crystal  space group  theory  remark  magnetization M [μB/atom]
F₇LaNb  Pmmm  r²SCAN+rVV10  the magnetic order is undecided  0.11